Calculated properties

Within ωB97X-D3(BJ), gaseous MoCl5(OSiMe3)⁻ (doublet, anion of: pentachloro(trimethylsiloxo)molybdenum) is found to have a zero-point energy of 3.334 eV.
the gas-phase dissociation Hf(MeCp)(NMe2)3⁺ → Hf(MeCp)(NMe2)2 + NMe2⁺ (rearranged) was studied in ωB97M-V//ωB97X-D3(BJ) (remark: not checked against measurements), where its dissociation energy at 0 K equals 2.97 eV.
Within rev-vdW-DF2, CH3C(CH3)C(CH3)CH3 adsorbed on Al/Ru-terminated RuAl(110) (remark: this method missed its lab check on binding energies) is found to have a harmonic free energy of adsorption at 10 Pa (200 °C) of 0.24 eV, a harmonic free energy of adsorption at 10 Pa (300 °C) of 0.54 eV and a harmonic free energy of adsorption at 10 Pa (400 °C) of 0.84 eV.
Within binary-encounter-Bethe (BEB) theory on G0W0 levels//ωB97X-D3(BJ), gaseous ZrCl3Br (name: bromotrichlorozirconium) (remark: not checked against measurements) is found to have a total electron-impact ionization cross section at 100 eV of 17.3 Å², a total electron-impact ionization cross section at 200 eV of 13.3 Å², a total electron-impact ionization cross section at 500 eV of 7.58 Å² and a total electron-impact ionization cross section at 1000 eV of 4.54 Å².
Within HSE06 ΔSCF on r2SCAN+rVV10 geometries, a C atom (bonded to 3 H and C; one of 2 alike) of intact adsorbed acetylacetone (enol) on a-HfO₂ (6.7 OH/nm²) (adsorbate coverage of 0.84 per nm²) (remark: not checked against measurements; one small patch, and a learned potential made the glass) is found to have a core-level C 1s binding-energy shift (relative to C bonded to 3 H and C in gaseous Hacac, a mean over 2 such atoms) of -1.06 eV.
Within rev-vdW-DF2, the band of the O-H stretch of OH bonded to Hf and Si (one mode per cell) at the reacting site before the step O-H* + O-HfCl3* → (O)2HfCl2* + HCl (earlier: HfCl4 binds at O-H and loses Cl as HCl) on Si(100)-(2×1):H,OH (one of each per dimer, OH at the same end of every dimer in a row) (slab model with a cell area of 1.2 nm²) is found to have a harmonic wavenumber of 3577 cm-1.
SiH3SiH2 adsorbed on Ni-terminated δ-Ni2Si(100) (axes b < a < c) precovered with 22.9 Ni per nm² (periodic surface cell of 1.05 square nanometres) was studied in rev-vdW-DF2 (remark: this method missed its lab check on clean surfaces; a pose with a barely broken bond is lower; an adsorbed state may be short-lived; a bond is so stretched that an adsorbate may be little more than its pieces), where its change in adsorption energy from the clean surface (positive if weaker) equals -0.15 eV.
Within a mean-field microkinetic model on RPBE//rev-vdW-DF2 (worse than guessing on published processes), thermal ALD of Ni on Ni(111) from NiCp2, then NH3, then H2 (doses: 10 Pa for 2 s then 100 Pa for 10 s then 100 Pa for 10 s, with 5 s purges) (remark: this model missed its lab check; the model has no sink for the precursor's carbon, so any that stays limits growth; no growth of Ni; that may be false, as this functional puts deposition too far uphill) is found to have a net Ni growth per cycle (100 °C) of 0.00 atoms/nm², a net Ni growth per cycle (200 °C) of 0.00 atoms/nm², a net Ni growth per cycle (300 °C) of 0.00 atoms/nm² and a net Ni growth per cycle (400 °C) of 0.00 atoms/nm².
Al on Zr's site next to Ta on Hf's site in HfZrO4 in Pc (polar orthorhombic phase, Hf and Zr in alternate (001) planes, charge +1, spin 1/2, about C1 symmetry, nucleus: Zr with 7 O at 2.04 to 2.48 Å, 2.48 Å from the atom with the most spin) was studied in PBEsol on HSE06 geometries (remark: a lower, rearranged state exists), where its net spin on the atom (in its Voronoi cell) equals -0.006 electrons.
Ti_i in amorphous Pd₈₀Si₂₀ (seeded in the largest open-volume sites and relaxed, site-averaged) was studied in r2SCAN (remark: this method missed its lab check; a learned potential made the glass; other atoms move most in some hops; single hops understate the barrier to diffusion), where its barrier of the easiest single hop equals 0.74 eV.
an antiparallel bilayer of CdI2-type ZnBr2 on GaSe in AbbA AcB stacking (sites lettered from the bottom, anions in capitals, strained to a common lattice) was studied in optB86b-vdW (remark: not checked against measurements), where its electrostatic potential step (vacuum above minus below) equals 35.8 mV.
Within ωB97X-D3(BJ), the prereaction adduct in the vapor-phase silylation GaF₃ + Si₂Cl₆ → Ga(SiCl₃)F₂ + SiCl₃F (singlet state) is found to have a Ga-F distance (bond that the reaction breaks) of 1.77 Å, a Ga-F Mayer bond order (bond that the reaction breaks) of 0.86, a Si-Si distance (bond that the reaction breaks) of 2.33 Å, a Si-Si Mayer bond order (bond that the reaction breaks) of 0.89, a Ga-Si distance (bond that the reaction forms) of 3.48 Å and a Ga-Si Mayer bond order (bond that the reaction forms) of 0.00.
Iridium substituting for silicon (IrSi) in beta-N₄Si₃ (charge state +1, free-carrier scattering neglected, defect concentration 1 × 10²⁰ cm⁻³, directionally averaged) was studied in HSE06 (partly with r2SCAN force constants) + T-matrix and Boltzmann transport (remark: the same calculation in r2SCAN missed its lab check on dopants that give free carriers; this method makes the pure crystal's conductivity far too high), where its lattice thermal conductivity at 300 K (with only the defect's mass change) equals 67.0 W/(m K).
SiH₂I on Ni/Si-terminated NiSi(111) with 1.3 iPr-amd nm⁻² preadsorbed (1.54 nm² cell, iPr-amd: N,N'-diisopropylacetamidinate) was studied in RPBE//rev-vdW-DF2 (remark: the same calculation in rev-vdW-DF2 missed its lab check on clean surfaces), where its formation energy (against SiH4(g), HI(g) and H2(g)) equals -0.57 eV.
Pr-substituted m-phase ZrO₂ (P21/c) with a Pr cation fraction of 18.8% and a compensating O-vacancy fraction of 4.69% (zero stress, one Zr₂₆Pr₆O₆₁ special quasirandom structure (SQS)) was studied in r2SCAN+rVV10, where its monoclinic angle equals 97.1 degrees and its volume per cation site equals 36.64 Å³.
Within DD-r2SCAN, a vacant germanium site (VGe) in quartz-type GeO₂ (total magnetic moment 1 μB for q = -3 and 0 μB for q = -4) (remark: one charge is never the lowest (negative U); an unsure charge correction) is found to have a transition level above valence band (-3/-4) of 5.72 eV and a transition level below conduction band (-3/-4) of 2.10 eV.
Within PBEsol on HSE06 geometries, Be on Ga's site next to Mn on Ga's site in wurtzite GaN in P63mc (charge +1, spin 1, about Cs symmetry, nucleus: Ga with 4 N at 1.92 to 2.02 Å, 3.16 Å from the atom with the most spin, mean of 2 alike) is found to have a quadrupole coupling eQVzz/h of ⁶⁹Ga of 25.2 MHz and a net spin on the atom (in its Voronoi cell) of 0.012 electrons.
the reaction Mo((CH3)3CN)2Cl2* → Mo((CH3)3CN)2Cl* + Cl* on Mo(110) precovered with 11.4 H per nm² (1.75 nm² cell) was studied in harmonic transition-state theory on r2SCAN+rVV10//rev-vdW-DF2 (remark: the same calculation in rev-vdW-DF2 missed its lab check on clean surfaces' barriers; the barrier may be too high, as the path starts above the reactants' lowest state; may be too fast, as any rise to the separated fragments isn't counted), where its log10 of the forward rate constant in s⁻¹ (200 °C) equals 5.6, its log10 of the forward rate constant in s⁻¹ (300 °C) equals 6.9, its log10 of the forward rate constant in s⁻¹ (400 °C) equals 7.7 and its log10 of the reaction probability per collision from the gas (300 °C, if the layer doesn't block it) equals 0.0.
A Zn atom (bonded to 4 O; to 5 O without the defect; 2.35 Å from the defect) at an O vacancy holding one H (charge +1; as H on metal; the missing O was bonded to 2 Ga and 2 Zn; nearest metals Zn at 1.8 Å, Ga at 1.9 Å, Ga at 2.4 Å, Zn at 2.4 Å and Ga at 3.5 Å) in amorphous In-Ga-Zn oxide (In:Ga:Zn = 1:3:6) was studied in r2SCAN (remark: such values missed their lab check; a learned potential made the glass), where its quadrupole coupling C_Q of ⁶⁷Zn equals -21.8 MHz and its field-gradient asymmetry η equals 0.77.
An In atom (bonded to 4 O; to 5 O without the defect; 2.61 Å from the defect) at an O vacancy (charge +2; the missing O was bonded to 1 In, 1 Ga and 1 Zn; nearest metals Ga at 1.9 Å, Zn at 2.0 Å, In at 2.6 Å, Ga at 3.3 Å and Ga at 3.3 Å) in amorphous oxide with a metal composition of In:Ga:Zn = 2:1:2 was studied in r2SCAN (remark: not checked against measurements; a learned potential made the glass; includes a lasting rearrangement of the glass; without the cell's charged background, about 0.2 eV higher per unit of positive charge; with the core hole its sign may differ), where its initial-state In 1s binding-energy shift (relative to its element's mean in the defect-free film) equals 0.37 eV and its initial-state In 1s binding-energy shift (relative to the same atom without the defect) equals 0.40 eV.
In–P bond oxidation in In(OH)₂(H₂O)-PH₂ (InP cluster model) by aqueous H₂O₂ (4 more waters included explicitly, 1 mol dm⁻³ etchant, oxidation proceeds stepwise) was studied in ωB97M-V/SMD//B3LYP-D4 (remark: this method missed its lab check; B3LYP-D4 and ωB97M-V disagree, so the saddle may be misplaced; probably too high, as this functional overestimates saddles with a long O-O bond; the metal has fewer neighbors than in many solids, so may react far more easily than its film; the metal may hold too few waters; ωB97M-V's barriers on metals are below measured ones), where its gas-phase electronic part of the Gibbs energy barrier at 25 °C equals 162.8 kJ/mol, its continuum solvation part of the Gibbs energy barrier at 25 °C equals -24.8 kJ/mol, its zero-point part of the Gibbs energy barrier at 25 °C equals -14.9 kJ/mol, its thermal enthalpy part of the Gibbs energy barrier at 25 °C equals 4.2 kJ/mol and its entropic (-TΔS) part of the Gibbs energy barrier at 25 °C equals -9.6 kJ/mol.
Within RPBE on r2SCAN+rVV10 geometries, a zero-bias junction of w-AlN(0001) with Ti-terminated TiN(111) on both sides (8 cation planes thick, rock-salt TiN strained to fit the film, abrupt single-domain model, with 1/3 N added for each outermost cation at its top interface, polarized toward the top interface) (remark: not checked against measurements) is found to have an out-of-plane electric field in the film (negative if it opposes the polarization) of 4.8 MV/cm.
Within r2SCAN, a Ga atom (with a share of the trapped electrons; neighbours O at 1.84, 1.89 and 1.93 Å; nearest metal Ga at 2.39 Å; 2.46 Å from the defect) at an O vacancy holding one H (charge -1; as H on metal; the missing O was bonded to 3 Ga; nearest metals Ga at 1.9 Å, Ga at 2.0 Å, Ga at 2.5 Å, Ga at 2.9 Å and Zn at 3.0 Å) in amorphous Ga-Zn oxide (Ga:Zn = 5:1) (remark: such values missed their lab check; a learned potential made the glass; metals trap two of the electrons; includes a lasting rearrangement of the glass) is found to have a quadrupole coupling C_Q of ⁷¹Ga of 18.7 MHz and a field-gradient asymmetry η of 0.59.
intergranular diffusion of Ag along the Σ9 (221)[11̄0] symmetric tilt boundary in fcc Rh was studied in PBEsol (remark: the same calculation in r2SCAN missed its lab check), where its activation energy including any defect formation (along [1-10]) equals 2.35 eV, its activation energy including any defect formation (along [11-4]) equals 2.63 eV, its activation energy in the easiest direction minus the bulk's equals -1.47 eV and its activation energy in the easiest direction minus the bulk's, plus the segregation energy equals -1.81 eV.
Within r2SCAN on HSE06 geometries, chromium substituting for silicon (CrSi) in β-CSi (3C polytype, charge +1, spin 1/2, about D2d symmetry, nucleus: Si with 4 C at 1.88 to 1.92 Å, 3.09 Å from the atom with the most spin, mean of 4 alike) (remark: the isotropic part lacks core polarization) is found to have an isotropic ²⁹Si hyperfine coupling a of -5.37 MHz and an axial ²⁹Si hyperfine coupling b (A∥ = a + 2b) of 0.87 MHz.
Within HISS, C on Si's site near the interface of nitrided SiO2 on the polar faces of 4H-SiC (1.1 Å into the 4H-SiC from interface 2, the C face, (000-1), of 4H-SiC against nitrided SiO2, at a site bonded to 2 C + 2 N, Fermi level at the VBM of 4H-SiC, against graphite and Si) (remark: one site in one model; its depth differs with its charge; not checked against measurements) is found to have a formation energy (charge -4) of 19.00 eV.
Within r2SCAN, a Ga atom (bonded to 4 O; to 5 O without the defect; 1.76 Å from the defect) at an O vacancy (charge 0; the missing O was bonded to 2 Ga and 1 Zn; nearest metals Ga at 1.4 Å, Zn at 1.7 Å, Ga at 1.8 Å, Zn at 3.3 Å and Ga at 3.5 Å) in amorphous Ga-Zn oxide (Ga:Zn = 2:1) (remark: such values missed their lab check; a learned potential made the glass) is found to have a quadrupole coupling C_Q of ⁷¹Ga of -8.8 MHz and a field-gradient asymmetry η of 0.84.
An O atom (bonded to 4 Hf at 2.11 to 2.69 Å; 2.5 Å from the defect's centre; 2.7 Å into the amorphous HfO2 from the interface) at interstitial O (charge 0; 1.8 Å into the amorphous HfO2 from the interface) in a stack of non-crystalline HfO₂ layer over a non-crystalline SiO₂ underlayer was studied in r2SCAN ΔSCF on HSE06 geometries (remark: atoms' shifts narrowly missed their lab check; one small model of the interface; includes a wider rearrangement of the stack; atoms move off their sites), where its core-level O 1s binding-energy shift (relative to the same atom without the defect) equals 0.24 eV.
Within PBEsol, randomly distributed Mo_W substitutional defects in CW in #187 (2.9 defects per 100 lattice sites, i.e. 6% of the W sublattice) is found to have a root-mean-square displacement of the atoms from their lattice sites of 0.00 Å and a largest principal strain against the perfect crystal at equal volume (in any cell, uncertain by up to 2 points) of 0.1 %.
interstitial Si near the interface of SiO2 on Si(001) (model 3) (located 2.3 Å inside the amorphous SiO₂ layer from interface 1, coordinated by 2 O + 2 Si at charge +2 and by 3 Si at charge -2) was studied in HSE06 (remark: one site in one model; shallow levels aren't counted; includes a wider rearrangement of the stack; the defect moves or rebonds away from this site), where its stable charge across the gap of Si equals 0.00 e.
Within r2SCAN+rVV10, the band of the O-H stretch of OH bonded to two Al (one mode per cell) at the reacting site before the step O-SiMe3* + TiCl4 → O-TiCl3* + SiMe3Cl (earlier: SiMe3(NMe2) binds at O-H and loses NMe2 as HNMe2) on (0001)-oriented α-Al₂O₃ with a hydroxylated surface (15.3 bridging OH sites/nm²) (slab model with a cell area of 1.4 nm²) (remark: not checked against measurements) is found to have an infrared intensity (per cell, field normal to the surface) of 5.1 km/mol.
A C atom (in C9H24HfN3; bonded to 2 H, N and C; one of 3 alike) of reacted Hf(NEtMe)4 (split into C9H24HfN3 (on Al and N) and C3H8N (on Al)) on clean AlN(101̄0) surface (adsorbate coverage of 0.59 per nm²) was studied in r2SCAN ΔSCF on r2SCAN+rVV10 geometries (remark: its lab check passed, but had no case like this; other products may be lower), where its core-level C 1s binding energy (from the vacuum level of the adsorbate-free surface, calibrated to one measured line) equals 290.82 eV.